When a Ga atom (bonded to 4 O; 2.75 Å from the defect) at interstitial H (charge -1; as H on metal; nearest metals Zn at 1.8 Å, In at 1.9 Å, Zn at 2.7 Å, Ga at 2.7 Å and In at 2.8 Å) in low-density non-crystalline InGaZnO4 (mass density 5.24 g/cm³) is calculated with r²SCAN (remark: such values missed their lab check; a learned potential made the glass; usually not the lowest form at this charge; includes a lasting rearrangement of the glass), the ⁷¹Ga NMR quadrupolar coupling parameter C_Q is 19.0 MHz and the asymmetry parameter η of the electric field gradient tensor is 0.73. We ran r²SCAN on a Ga atom (with a share of the trapped electrons; neighbours O at 1.86, 1.89 and 1.94 Å; nearest metal Ga at 2.41 Å; 3.6 Å from the defect) at an O vacancy holding one H (charge -1; as H on metal; the missing O was bonded to 4 Ga; nearest metals Ga at 1.9 Å, Ga at 2.1 Å, Ga at 2.2 Å, Ga at 2.3 Å and Ga at 3.2 Å) in Ga2O3 (amorphous) (remark: such values missed their lab check; a learned potential made the glass; metals trap two of the electrons, and in HSE06 such forms are almost never as stable as charge +1) and found that its ⁷¹Ga NMR quadrupolar coupling parameter C_Q is 20.8 MHz and its asymmetry parameter η of the electric field gradient tensor is 0.48. When a Ga atom (bonded to 5 O; 3.54 Å from the defect) at interstitial H (charge -1; as a hydroxyl; nearest metals In at 2.8 Å, In at 2.8 Å, In at 2.9 Å, In at 3.0 Å and In at 3.1 Å) in amorphous In-Ga-Zn-O (In:Ga:Zn = 2:1:1) is calculated with r²SCAN (remark: such values missed their lab check; a learned potential made the glass; it may ionize in a larger cell; metals trap two of the electrons, and in HSE06 such forms are almost never as stable as charge +1; includes a lasting rearrangement of the glass), the ⁷¹Ga NMR quadrupolar coupling parameter C_Q is -11.7 MHz and the asymmetry parameter η of the electric field gradient tensor is 0.68.